Formula; Space group; Case; Theory; Remark; Result
trigonal Al3CuSc2; P3m1, #156; -; DFT-PBEsol; -; "DOS within ~0.2 eV of EF 0.605 states/eV per atom; arithmetic mean of the Voigt and Reuss shear moduli 58.43 GPa; isotropic Young's modulus in the Voigt–Reuss–Hill (VRH) scheme 142.8 GPa; c11 194.5 GPa; c12 54.32 GPa; c13 58.70 GPa"
tetragonal GeTe3; P4/mmm, #123; -; DFT-HSE06; doubtful; "DOS within ~0.2 eV of EF 0.296 states/eV per atom; mean Fermi velocity ⟨vF⟩ 14.62 10⁵ m/s"
rhombohedral CuMg2O6Rh; R3, #146; +1% uniaxial strain parallel to [11-20]; DFT-PBEsol; doubtful: the average over energy may be far from the value at the Fermi level itself, and can even change the other way; DOS within ~0.2 eV of EF 0.660 states/eV per atom
tetragonal InMn2Ti; P4/mmm, #123; -; WC; doubtful; "DOS within ~0.2 eV of EF 0.517 states/eV per atom; mean Fermi velocity ⟨vF⟩ 2.291 10⁵ m/s; spin polarisation of the electronic states near the Fermi level -53.03 %; largest on-site spin moment 1.979 Bohr magnetons"
tetragonal AlNi2Ta; P4/mmm, #123; -; LDA (VWN); -; DOS within ~0.2 eV of EF 0.676 states/eV per atom
monoclinic NbPt2S4Te2; C2/m, #12; keeping the VPt2S4Te2 lattice; MVS; -; DOS within ~0.2 eV of EF 0.597 states/eV per atom
CoNi4Al5; P3m1; at 4 GPa; DFT-HSE06; -; "DOS within ~0.2 eV of EF 0.308 states/eV per atom; spin polarisation of the electronic states near the Fermi level -15.07 %; largest on-site spin moment 1.792 Bohr magnetons"
tetragonal AgAsPdSbSr; P4/nmm, #129; -; DFT-PBEsol; -; DOS within ~0.2 eV of EF 0.392 states/eV per atom
cubic CrMn2; Fd-3m, #227; -; MS2; -; DOS within ~0.2 eV of EF 1.383 states/eV per atom
MnIrNiAl; Pmmm; -; DFT-PBEsol; -; "DOS within ~0.2 eV of EF 0.441 states/eV per atom; mean Fermi velocity ⟨vF⟩ 4.055 10⁵ m/s; spin polarisation of the electronic states near the Fermi level 8.67 %; largest on-site spin moment 3.404 Bohr magnetons; MAE per atom (> 0 for easy axis) -0.930 meV/atom; magnetocrystalline anisotropy energy density (positive for an easy axis) -11.67 MJ/m³"
Ni3Sn-type Mn3Sn; -; external pressure of 2 GPa; DFT-PBEsol; -; "DOS within ~0.2 eV of EF 1.077 states/eV per atom; spin polarisation of the electronic states near the Fermi level 27.33 %; arithmetic mean of the Voigt and Reuss shear moduli 79.57 GPa; isotropic Young's modulus in the Voigt–Reuss–Hill (VRH) scheme 208.2 GPa; c11 290.5 GPa; c12 139.2 GPa"
YZr2Rh4Zn; R-3m; on the lattice of ScZr2Rh4Zn; DFT-r2SCAN; -; DOS within ~0.2 eV of EF 0.623 states/eV per atom
monoclinic Ag2Au6GeSb; C2, #5; keeping the Ag2Au6InSb lattice; OFR2; -; DOS within ~0.2 eV of EF 0.258 states/eV per atom
cubic Ag2GdIn; Fm-3m, #225; applied [110]–[001] shear of +6.75%; HISS; -; "DOS within ~0.2 eV of EF 0.269 states/eV per atom; spin polarisation of the electronic states near the Fermi level -12.31 %; largest on-site spin moment 7.108 Bohr magnetons"
Li3AgF6; R3; -; DFT-r2SCAN; doubtful: a missing or small moment may come from starting with too little spin, or none; DOS within ~0.2 eV of EF 1.027 states/eV per atom
BaAgIn6; P4/mmm; -; DFT (LDA); -; DOS within ~0.2 eV of EF 0.272 states/eV per atom